Calculated properties

| formula | symmetry | system | theory | remark | result |
|---|---|---|---|---|---|
| amorphous oxide of In and Zn in the atomic ratio 5:1 | - | O atom (neighbours In at 2.10 Å (which has 5 O), In at 2.11 Å (6 O), In at 2.15 Å (5 O)), defect-free quenched configuration #7, spectral broadening 1 eV, measured ZnO peak used as the energy calibration standard | LAK with a full core hole on r2SCAN geometries | not checked against measurements; a learned potential made the glass | maximum cross-section σ_max of the 1st of 3 O K-edge absorption peaks 0.94 Mb; O K-edge absorption cross section at the 2nd of 3 peaks 0.72 Mb; O K-edge absorption cross section at the 3rd of 3 peaks 0.42 Mb |
| IrAl | Pm-3m | K diffusion via vacancies, replacing iridium, with an iridium-site vacancy as its partner | optB86b-vdW on r2SCAN geometries | not checked against measurements; an upper bound; activation energies built on it missed their lab check | migration barrier in all three dimensions 4.35 eV; E_saddle,max (solute hops) − E_min (solute–vacancy pair) 1.00 eV |
| amorphous Ga-Zn oxide (Ga:Zn = 2:1) | - | Ga atom (bonded to 4 O; 3.77 Å from the defect) at an O vacancy (charge +2; the missing O was bonded to 2 Ga and 1 Zn; nearest metals Zn at 1.9 Å, Ga at 2.5 Å, Ga at 2.8 Å, Ga at 2.8 Å and Ga at 3.2 Å) | HSE06 on r2SCAN geometries | such values missed their lab check; a learned potential made the glass | nuclear quadrupole coupling constant C_Q of ⁷¹Ga 11.7 MHz |
| zero-bias MIM junction of FE HfO2(001) (Pca2_1) with Mo(110) on both sides | - | 8 cation planes thick, bcc Mo strained to fit the film, abrupt single-domain model, polarization counted from cubic fluorite, with 1 O added for each outermost cation at its top interface, polarized away from the top interface | RPBE on r2SCAN+rVV10 geometries | not checked against measurements | n-type Schottky barrier shift at the top interface with respect to the stoichiometric case 0.34 eV |
| intermediate IM1 of aqueous-phase Si–N cleavage by HF in the Si3N4 model cluster SiF3-NHSiF3 | - | 3 further explicit waters, etchant at 1 mol/L, associative path; at this point: adduct | B3LYP-D4/C-PCM | - | internuclear distance of the scissile Si–N bond to the leaving group 1.732 Å |
| amorphous Ti60Al15C25 | - | melt-quenched | r2SCAN on PBEsol geometries | some light atoms bonded to each other; a learned potential made the glass | approximate titanium share of the summed partial densities of states at the Fermi energy 96 %; approximate aluminum share of the summed partial densities of states at the Fermi energy 1 %; approximate carbon share of the summed partial densities of states at the Fermi energy 3 % |
| gaseous SiH2Br2 | - | name: dibromosilane | G0W0@ωB97X-D3(BJ)//ωB97X-D3(BJ) | - | negative of the energy of occupied level 1 relative to vacuum, counted from the highest, degenerate levels grouped 11.0 eV; negative of the energy of occupied level 2 relative to vacuum, counted from the highest, degenerate levels grouped 11.4 eV; negative of the energy of occupied level 3 relative to vacuum, counted from the highest, degenerate levels grouped 13.4 eV; negative of the energy of occupied level 4 relative to vacuum, counted from the highest, degenerate levels grouped 13.6 eV; negative of the energy of occupied level 5 relative to vacuum, counted from the highest, degenerate levels grouped 14.1 eV; negative of the energy of occupied level 6 relative to vacuum, counted from the highest, degenerate levels grouped 18.3 eV |
| zinc substituting for silicon near the interface of amorphous SiO2 on amorphous InGaZnO4, model 2 | - | z = 1.9 Å into a-SiO2 (z = 0 at interface 2), bonding neighbors: 4 O | r2SCAN meta-GGA | one site in one model; includes a wider rearrangement of the stack; involves a charge at which the stack's own anions bond to each other; not converged with the cell's size; the same calculation in HSE06 missed its lab check | disproportionation energy U_eff for 2 D^q → D^(q+1) + D^(q−1), q = -1 0.08 eV |
| amorphous Ga-Zn oxide (Ga:Zn = 1:2) | - | O atom (bonded to 1 Ga and 2 Zn at 1.82 to 1.94 Å), defect-free, quenched sample 6 | r2SCAN with semicore states | such values missed their lab check; a learned potential made the glass | nuclear quadrupole coupling constant C_Q of ¹⁷O 4.68 MHz |
| La2O3(0001) (hexagonal, hydroxylated, 10.0 OH/nm²) | - | surface O atom (bonded to 2 H and 2 La; donating an H bond to F, donating an H bond to O; 0.1 Å above the adsorbate-free surface's top heavy atom) beside reacted HF (split into F (on La) and H (on O)), adsorbed at a surface density of 0.83 × 10¹⁴ per cm² | HSE06 ΔSCF on r2SCAN+rVV10 geometries | its lab check passed, but had no case like this; one of several forms of this termination; the surface is metastable, as it has a lower form; the substrate's O line converged slowly; other products may be lower; a little less sure, as it converged slowly | O 1s BE shift from the substrate signal 4.25 eV |
| amorphous HfOF2 | - | top Hf atom (originally bonded to 6 F) carrying 2 I (the surface has 2 F fewer), 1.39 nm² cell | r2SCAN+rVV10 | a state may be metastable; one site of one small amorphous model | Bader charge q of the hafnium atom 2.74 e; sum of the Bader charges of the ligands -1.16 e; Δz(Hf), outward positive 0.33 Å; bond length from the Hf atom to its nearest bonded surface atom 1.96 Å; number of remaining Hf–surface bonds 3 |
| amorphous oxide of In and Ga in the atomic ratio 1:5 | - | O atom (bonded to 3 Ga; 2.77 Å from the defect) at an O vacancy holding one H (charge -1; as H on metal; the missing O was bonded to 3 Ga; nearest metals Ga at 1.7 Å, Ga at 1.8 Å, Ga at 2.2 Å, In at 3.2 Å and Ga at 3.4 Å) | LAK on r2SCAN geometries | such values missed their lab check; a learned potential made the glass; metals trap two of the electrons, and in HSE06 such forms are almost never as stable as charge +1 | nuclear quadrupole coupling constant C_Q of ¹⁷O 6.46 MHz |
| hydroxylated monoclinic HfO2 (-111) facet with 2.3 terminal OH and 2.3 μ-OH groups per nm² | - | Cl atom (in CH3Cl2Si; bonded to Si, and to Hf of the surface) of reacted SiMeCl3 (split into CH3Cl2Si (on Hf and O) and Cl (on Hf)), adsorbed at a surface density of 0.76 × 10¹⁴ per cm² | PBEsol ΔSCF on r2SCAN+rVV10 geometries | not checked against measurements; other products may be lower | core-level Cl 2p3/2 binding-energy shift (relative to Cl bonded to Si in gaseous SiMeCl3) -1.18 eV |
| amorphous GeSe2 | - | reaction Se-Se + CH3OH → Se-OCH3 + H-Se of one molecule with one Se-Se bond, at one 2.35 Å bond picked as typical, with the attacked Se bonded to 1 Se and 1 Ge, and the leaving Se to 1 Se and 1 Ge at an angle of 97° to the bond | rev-vdW-DF2 on r2SCAN+rVV10 geometries | barely checked against measurements; a learned potential made the glass; probably about 0.2 eV too low, to judge by coupled cluster on molecules | ETS − E(lowest state of the molecule beside the bond) 2.37 eV |
| slab model of the orthorhombic Pca21 ZrO2 (111) surface (free-standing, 5 cation layers) | - | c as the polar axis, biaxial strain of -1.5%, OH⁻/H⁺ adsorbed on the positive/negative polar surfaces, 1 each per 44 Å² | one-shot HSE06 on r2SCAN+rVV10 orbitals and geometries | not checked against measurements; the bare film is only metastable | H2O adsorption energy per pair of charges placed on the faces, relative to the clean slab (negative if exothermic) -2.037 eV |
| HZO | Pc | La(Hf) center, overall spin moment 2 μB when the defect charge is +1, 1 μB when it is 0 | r2SCAN meta-GGA | the same atoms are lower as another defect; from an extrapolated curve; such values missed their lab check | Franck–Condon energy EFC in final charge state +1, from the ground-state geometry of initial charge state 0 0.70 eV; electron–phonon coupling strength (Huang–Rhys factor) in charge state +1, from the geometry of charge state 0 21 |
| amorphous indium gallium zinc oxide with an atomic ratio of In:Ga:Zn = 2:1:2 | - | O atom (bonded to 2 In, 1 Ga and 1 Zn; 3.18 Å from the defect) at an O vacancy (charge 0; the missing O was bonded to 2 In and 1 Zn; nearest metals In at 1.7 Å, In at 1.9 Å, Zn at 2.0 Å, Zn at 2.9 Å and Ga at 3.6 Å) | HSE06 on r2SCAN geometries | such values missed their lab check; a learned potential made the glass | nuclear quadrupole coupling constant C_Q of ¹⁷O 3.37 MHz |
| amorphous oxide of Ga and Zn in the atomic ratio 1:5 | - | Zn atom (neighbours O at 1.90, 1.94, 1.98 and 2.11 Å; nearest metal Zn at 2.92 Å; 2.33 Å from the defect) at interstitial H (charge +1; as a hydroxyl; nearest metals Zn at 2.3 Å, Zn at 2.4 Å, Zn at 2.4 Å, Ga at 2.6 Å and Zn at 3.1 Å) | LAK ΔSCF on r2SCAN geometries | not checked against measurements; a learned potential made the glass; includes a lasting rearrangement of the glass; without the cell's charged background, about 0.2 eV higher per unit of positive charge | Zn 2p core-level shift (CLS) from the mean Zn binding energy in the pristine film -0.08 eV |
| α-Al2O3 | R-3c | Te on O's site, net spin 1 μB at charge +3 and 0 μB at charge +2, in a metastable form at charge +2 | HISS | one charge is never the lowest (negative U); such values missed their lab check | vertical emission energy for radiative electron capture at charge state +3 3.58 eV; E_abs for electron photoemission to the conduction band from q = +2 (vertical) 6.90 eV; classical (Franck-Condon) emission energy for radiative hole capture at charge +2 2.54 eV; vertical photoionisation energy for hole release from charge state +3 5.86 eV |
| Cu | Fm-3m | adsorbed atomic I on the (111) surface, unreconstructed, with the A step (close-packed, with a square microfacet), on the vicinal (557) surface with terraces 12.4 Å wide, one I per 7.6 Å of step, with I at the step, in an fcc hollow, bonded to 1 Cu of the step's edge and 2 Cu of the terrace | r2SCAN+rVV10 on rescaled PBEsol geometries | not checked against measurements | relative energy ΔE with respect to the most favorable terrace site -0.09 eV |
| amorphous indium gallium zinc oxide with an atomic ratio of In:Ga:Zn = 1:4:1 | - | O atom (of a hydroxyl; neighbours Ga at 1.94 Å (which has 5 O), In at 2.36 Å (6 O); H at 0.968 Å; 0.97 Å from the defect) at interstitial H (charge -1; as a hydroxyl; nearest metals Ga at 2.4 Å, Ga at 2.7 Å, In at 2.8 Å, In at 3.0 Å and Ga at 3.1 Å) | LAK ΔSCF on r2SCAN geometries | a learned potential made the glass; metals trap two of the electrons, and in HSE06 such forms are almost never as stable as charge +1; without the cell's charged background, about 0.2 eV higher per unit of positive charge | O 1s core-level shift (CLS) from the mean O binding energy in the pristine film 1.46 eV |
| aluminum nitride | - | Be(Al)–O(N), charge 0, atom: Be with 3 N at 1.72 Å, part of the defect | r2SCAN meta-GGA | - | ground-state q_Bader(Be) 1.69 e |
| dissociation of adsorbed NH3 into adsorbed NH2 and H on Mo(110) at an EtCp precoverage of 2.3 nm⁻² | - | slab cell with a surface area of 1.75 nm² | harmonic transition-state theory on r2SCAN+rVV10//rev-vdW-DF2 | the same calculation in rev-vdW-DF2 missed its lab check on clean surfaces' barriers; any barrier to entering the layer is left out | log10 of the reactive sticking coefficient at 300 °C, neglecting site blocking by the layer -2.4 |
| an extra Ni atom in fluorosilicate glass (SiOF) with 7% F | - | charge +2, Fermi level at mid-gap, mean over cells' lowest sites | HSE06 on r2SCAN geometries | not checked against measurements; the glass is a bond-switching model | solution energy referenced to the isolated Ni atom -0.41 eV |
| gas-phase dissociative ionization e⁻ + Y(iPr-fmd)3 → Y(iPr-fmd)2⁺ + iPr-fmd + 2 e⁻ | - | iPr-fmd: N,N'-diisopropylformamidinato | ωB97M-V//ωB97X-D3(BJ) | not checked against measurements | thermochemical onset at 0 K 9.34 eV |
| (10-10) surface of ruthenium carrying 1.1 Br per nm² on the terrace | - | etch step *Ru + *Br → RuBr(g) (the Ru is an adatom, and takes Br from the terrace), 0.92 nm² slab cell | RPBE//r2SCAN+rVV10 | not checked against measurements; another form of the site takes a further ligand with no barrier; its electronic state is in doubt; r2SCAN+rVV10's magnetism here may be an artefact; the open-shell product is less sure | Ea,overall (largest rise from any state to a later one, incl. desorption) 5.40 eV |
| elementary step Rh(CH2CHCH2)2* + O* → Rh(CH2CHCH2)* + CH2CH(CH2)O* on Rh(100) | - | - | optB88-vdW//rev-vdW-DF2 | this method puts whole depositions too far uphill | ΔrE for separately adsorbed species 0.45 eV |
| β-silicon carbide | - | W(Si) center, charge state +1, 1 unpaired electron, free-carrier scattering neglected | r2SCAN + T-matrix and Boltzmann transport | this method missed its lab check on dopants that give free carriers; the defect's scattering is probably a little low; leaves out scattering by the defect's spin or reorientation; the force constants are rough | lattice heat conductivity for 1 × 10¹⁷ defects per cubic centimetre at room temperature 497 W/(m·K); κL at room temperature with 1 × 10¹⁸ defects/cm³ 454 W/(m·K); lattice thermal conductivity κl (300 K, 1e19 defects/cm³) 333 W/(m·K); κ_latt(300 K) at a defect concentration of 1×10²⁰ cm⁻³ 149 W/(m·K) |
| amorphous oxide of In and Ga in the atomic ratio 3:1 | - | O atom (bonded to 2 In and 1 Ga; 2.87 Å from the defect) at interstitial H (charge -1; as H on metal; nearest metals Ga at 1.6 Å, In at 2.4 Å, In at 3.1 Å, In at 3.3 Å and Ga at 3.6 Å) | HSE06 on r2SCAN geometries | such values missed their lab check; a learned potential made the glass; usually not the lowest form at this charge; includes a lasting rearrangement of the glass | nuclear quadrupole coupling constant C_Q of ¹⁷O 3.72 MHz |
| C_O-H complex near the a-HfO2/a-InGa3Zn2O8 interface | - | within non-crystalline InGa3Zn2O8, 1.9 Å from interface no. 1 | HISS | one site in one model; includes a wider rearrangement of the stack; the passivant doesn't stay bonded at the defect; not checked against measurements | energy released on binding a free H atom, with the defect in charge state +4 both before and after 0.13 eV; energy released on binding a free H atom, with the defect in charge state +2 both before and after 0.15 eV |
| Te-doped GaP (F-43m, 7.7×10²⁰ cm⁻³, 3.12% of P sites substituted) | - | periodic neutral impurities, r2SCAN lattice of the undoped host | r2SCAN meta-GGA | not checked against measurements | change in Fermi level penetration into the conduction band caused by the spin–orbit interaction (undoped host, rigid-band model, matched electron concentration) 0.000 eV |
| the reaction SiH2Cl2* → SiHCl2* + H* on Si-terminated PtSi(011) (axes b < a < c) precovered with 6.3 Cl per nm² | - | 1.58 nm² cell | r2SCAN+rVV10//rev-vdW-DF2 | not checked against measurements; the surface itself rearranges | ΔrE for separately adsorbed species 0.01 eV |